PET-OMat-S (machine-learned potential) predicts that the (110) surface of Sr2AuSb [Fm-3m] (8.2 Å film) has a surface energy of 0.48 J/m2. r²SCAN predicts that an ultrathin sheet of ZrTiSnS$_6$ has a lattice constant a of 6.254 Å and a height between the outermost atoms of 2.865 Å. HSE06 predicts that a neutral Sc-on-Zr antisite in ScZrSi [P4/nmm] (24-atom cell) has a density of states within about 0.4 eV of the Fermi level of 0.485 states/eV per atom. LDA+U predicts that the (110) surface of K2NiO2 [I4/mmm] (11.1 Å film) has a largest spin moment on one atom of 1.368 μB. r2SCAN+D3(BJ) predicts that a neutral missing tantalum atom (site 2 of 2) in TiTa$_2$Nb$_3$C$_3$ [No. 146] (relative to the pure elements, supercell of 36 atoms) has a formation energy of 5.71 eV. HSE06 predicts that the (11-20) surface of Ta4Al2CN [P-3m1] (6.0 Å film) has a calculated band gap of 0.00 eV. SCAN+rVV10 gives a neutral missing scandium atom in YSc$_2$Al$_3$N$_6$ [No. 164] (relative to the pure elements, supercell of 48 atoms) (remark: doubtful: it includes the strain energy of another functional's geometry) a formation energy of 9.75 eV. r²SCAN gives a neutral silicon-on-tin antisite (next to 1 Si and 3 Sn) in ordered Sn$_{0.5}$Ge$_{0.25}$Si$_{0.25}$ [No. 186] (32 atoms per supercell) a mean outward shift of the defect site's first shell of neighbours of -0.161 Å and a largest shift of a host atom of 0.194 Å.